Compound  Case  Method  Bader charge on the reacting W atom in the transition state [e]  Bader charge on the reacting Mo atom in the transition state [e]  Bader charge on the reacting Cl atom in the transition state [e]
bare W(110) slab  reaction MoOCl4 → MoOCl3* + Cl* at a full inhibitor layer of (dimethylamino)trimethylsilane (bound by SiMe3(NMe2) → SiC5H14N* + ½ H2; 2.0 per nm²), less one molecule per cell,, A = 1.48 nm² per cell  r2SCAN+rVV10  0.20  1.19  -0.63